{"compound": "MgSc2Fe", "space_group": "P4/mmm", "method": "GGA-PBEsol", "remark": "doubtful", "avg. Fermi velocity v_F [10⁵ m/s]": 3.241}
{"compound": "B19 WIr", "system": "[001] axis strained by +2.4%, remaining dimensions unchanged", "method": "r2SCAN+D3(BJ)", "remark": "doubtful", "avg. Fermi velocity v_F [10⁵ m/s]": 5.402}
{"compound": "YAu2Al", "space_group": "Fm-3m", "method": "LDA (VWN)+SOC", "remark": "doubtful", "avg. Fermi velocity v_F [10⁵ m/s]": 7.866}
{"compound": "TaCu", "space_group": "Pm-3m", "method": "MS2", "remark": "doubtful", "avg. Fermi velocity v_F [10⁵ m/s]": 3.612}